First-principles data

Nb3TeIBr3Cl3 (Cm, #8) by r²SCAN+rVV10 -> density 4.92 g/cm³, energy above competing phases 38 meV/atom, cohesive energy 4.16 eV/atom
Ag3NOF10 (P1, #1) by hybrid DFT (HSE06) -> calculated band gap 2.47 eV
Cs3AuSi4 (Pmmn) by DD-r²SCANH with spin-orbit coupling -> calculated band gap 1.39 eV
YZr2Co2NiSb3 (P3m1, #156) by DFT (r2SCAN) -> lattice thermal conductivity along a at 300 K by the Boltzmann equation in r2SCAN 10.89 W/(m K), lattice thermal conductivity along b at 300 K by the Boltzmann equation in r2SCAN 10.89 W/(m K), lattice thermal conductivity along c at 300 K by the Boltzmann equation in r2SCAN 8.38 W/(m K), free path beyond which half of the heat is carried at 300 K by the Boltzmann equation in r2SCAN 37.5 nm, mean lattice thermal conductivity with one isotope of each element at 300 K by the Boltzmann equation in r2SCAN 10.27 W/(m K), share of the heat-carrying phonons' scattering that is by four-phonon collisions at 300 K by the Boltzmann equation in r2SCAN 4.6 %